Simulation summary

When BaMn2Bi2(100) surface [I4/mmm] (6.8 Å film) is calculated with GGA-PBEsol (remark: not the ground state), the mean nearest-neighbour (NN) spacing is 2.782 angstrom, the slab thickness between the outermost nuclei is 4.790 angstrom and the min. internuclear distance is 2.619 angstrom.